Computed values

Formula  Space group  System  Functional  Remark  Energy of substitution [eV]
CaPdCuZn  R3m, no. 160  Sr replacing Ca, 1/8 substitution  PET-OMAD-S (machine-learned potential)  -  0.11
KB2SbO6  R-3, no. 148  P replacing Sb, 1/4 substitution  rMS-RPBEl  doubtful: it includes the strain energy of another functional's geometry  -0.43
VO3  C2/m, no. 12  Cl replacing O (site 4 of 6), 1/24 substitution  r2SCAN+D3(BJ)  doubtful: it includes the strain energy of another functional's geometry  2.98
Ti12AgZn3  P4/mmm, no. 123  Sn replacing Zn (site 2 of 2), 1/6 substitution  r²SCAN  -  -0.89
CrIr3  Pm-3m  V substituting for Ir, 1 in 24  r²SCAN  -  -0.33
Ti3Co5  Cmmm, no. 65  W replacing Ti (10-fold site), 1/12 substitution  PET-OMat-S (machine-learned potential)  -  1.02
La2Pt3NiSi4  C222, no. 21  Ge replacing Si (site 2 of 3), 1/12 substitution  PET-OMAD-S (machine-learned potential)  -  0.45
Sc2SbTe  P4/mmm, no. 123  P replacing Te, 1/8 substitution  vdW-DF3-opt2  doubtful: it includes the strain energy of another functional's geometry  -0.88